DFT results

formula  symmetry  case  theory  result
WMoS4  Pm  (001) plane strained biaxially by +1%  DFT-LDA  V/N 17.2 A^3/atom
SbSeI  Pnma  -  PBE+D3(BJ)  calculated direct gap E_g,dir 1.361 eV